Task: estimate the r²SCAN result for TiMoTc2 (Fm-3m).
Answer: ratio of the two largest principal plasma energies (smaller/larger) 1, integrated solar absorptance A_sol of an optically flat surface 36 %, T_vis (daylight, 200 nm thick film) 0.00 %, quasi-static Q_LSPR (−ε1/ε2) at 555 nm 0.00, spectral reflectance at 555 nm 59 % and reflectance difference between polarizations at 555 nm 0 points

Q: What does r²SCAN give for Ta6S (P-1)?
A: The ratio of the two largest principal plasma energies (smaller/larger) is 0.88, the integrated solar absorptance A_sol of an optically flat surface is 42 %, the T_vis (daylight, 10 nm thick film) is 17 %, the quasi-static Q_LSPR (−ε1/ε2) at 633 nm is 0.00, the spectral reflectance at 633 nm is 57 % and the reflectance difference between polarizations at 633 nm is 3 points.

Task: estimate the r²SCAN result for L12 MnNi3.
Answer: ratio of the two largest principal plasma energies (smaller/larger) 1, integrated solar absorptance A_sol of an optically flat surface 38 %, T_vis (daylight, 10 nm thick film) 13.1 %, quasi-static Q_LSPR (−ε1/ε2) at 555 nm 0.12, spectral reflectance at 555 nm 64 % and reflectance difference between polarizations at 555 nm 0 points

Q: What does r²SCAN give for MnNi6Ge (Fm-3m)?
A: The ratio of the two largest principal plasma energies (smaller/larger) is 1, the integrated solar absorptance A_sol of an optically flat surface is 36 %, the T_vis (daylight, 10 nm thick film) is 16.8 %, the quasi-static Q_LSPR (−ε1/ε2) at 555 nm is 0.23, the spectral reflectance at 555 nm is 62 % and the reflectance difference between polarizations at 555 nm is 0 points.

Task: estimate the r2SCAN+rVV10 result for ScTiNi2Sn2 (R3m).
Answer: ratio of the two largest principal plasma energies (smaller/larger) 1, integrated solar absorptance A_sol of an optically flat surface 53 %, T_vis (daylight, 10 nm thick film) 22 %, quasi-static Q_LSPR (−ε1/ε2) at 633 nm 0.00, spectral reflectance at 633 nm 51 % and reflectance difference between polarizations at 633 nm 2 points

Task: estimate the r²SCAN result for Zr4Os2N (Fd-3m).
Answer: ratio of the two largest principal plasma energies (smaller/larger) 1, integrated solar absorptance A_sol of an optically flat surface 42 %, T_vis (daylight, 10 nm thick film) 17 %, quasi-static Q_LSPR (−ε1/ε2) at 633 nm 0.00, spectral reflectance at 633 nm 55 % and reflectance difference between polarizations at 633 nm 0 points

Q: What does r2SCAN+rVV10 give for TlAg4Se3 (P4/mmm)?
A: The ratio of the two largest principal plasma energies (smaller/larger) is 1, the integrated solar absorptance A_sol of an optically flat surface is 69 %, the T_vis (daylight, 10 nm thick film) is 49 %, the quasi-static Q_LSPR (−ε1/ε2) at 633 nm is 0.00, the spectral reflectance at 633 nm is 33 % and the reflectance difference between polarizations at 633 nm is 3 points.

Task: estimate the r2SCAN+rVV10 result for Y4HgTe3 (R-3m).
Answer: ratio of the two largest principal plasma energies (smaller/larger) 0.86, integrated solar absorptance A_sol of an optically flat surface 49 %, T_vis (daylight, 10 nm thick film) 61 %, quasi-static Q_LSPR (−ε1/ε2) at 633 nm 0.56, spectral reflectance at 633 nm 49 % and reflectance difference between polarizations at 633 nm 0 points

Task: estimate the r²SCAN result for Fe4Al3Si (P4/mmm).
Answer: ratio of the two largest principal plasma energies (smaller/larger) 1, integrated solar absorptance A_sol of an optically flat surface 47 %, T_vis (daylight, 10 nm thick film) 29 %, quasi-static Q_LSPR (−ε1/ε2) at 633 nm 0.00, spectral reflectance at 633 nm 48 % and reflectance difference between polarizations at 633 nm 5 points

Q: What does r²SCAN give for VAl (Cmmm)?
A: The ratio of the two largest principal plasma energies (smaller/larger) is 0.92, the integrated solar absorptance A_sol of an optically flat surface is 46 %, the T_vis (daylight, 10 nm thick film) is 18 %, the quasi-static Q_LSPR (−ε1/ε2) at 633 nm is 0.00, the spectral reflectance at 633 nm is 54 % and the reflectance difference between polarizations at 633 nm is 6 points.

Q: What does r²SCAN give for SrMn3Al9 (C2/m)?
A: The ratio of the two largest principal plasma energies (smaller/larger) is 0.98, the integrated solar absorptance A_sol of an optically flat surface is 38 %, the T_vis (daylight, 200 nm thick film) is 0.00 %, the quasi-static Q_LSPR (−ε1/ε2) at 555 nm is 0.09, the spectral reflectance at 555 nm is 58 % and the reflectance difference between polarizations at 555 nm is 4 points.

Q: What does r2SCAN+rVV10 give for Bi2In2S5 (P-3m1) (remark: only rough, in a semimetal)?
A: The ratio of the two largest principal plasma energies (smaller/larger) is 1.

Task: estimate the r²SCAN result for La2GeSi2 (Cmcm).
Answer: ratio of the two largest principal plasma energies (smaller/larger) 0.97, integrated solar absorptance A_sol of an optically flat surface 45 %, T_vis (daylight, 10 nm thick film) 26 %, quasi-static Q_LSPR (−ε1/ε2) at 800 nm 0.00, spectral reflectance at 800 nm 55 % and reflectance difference between polarizations at 800 nm 3 points

Q: What does r²SCAN give for La3Pd2Sn3 (Cmcm)?
A: The ratio of the two largest principal plasma energies (smaller/larger) is 0.82, the integrated solar absorptance A_sol of an optically flat surface is 51 %, the T_vis (daylight, 10 nm thick film) is 28 %, the quasi-static Q_LSPR (−ε1/ε2) at 800 nm is 0.00, the spectral reflectance at 800 nm is 49 % and the reflectance difference between polarizations at 800 nm is 10 points.

Q: What does r²SCAN give for Fe5Co4Ge (R-3m)?
A: The ratio of the two largest principal plasma energies (smaller/larger) is 1, the integrated solar absorptance A_sol of an optically flat surface is 39 %, the T_vis (daylight, 10 nm thick film) is 20 %, the quasi-static Q_LSPR (−ε1/ε2) at 633 nm is 0.06, the spectral reflectance at 633 nm is 58 % and the reflectance difference between polarizations at 633 nm is 5 points.

Q: What does r2SCAN+rVV10 give for Y2PdSb2 (P6_3mc) (remark: only rough, in a semimetal)?
A: The ratio of the two largest principal plasma energies (smaller/larger) is 1.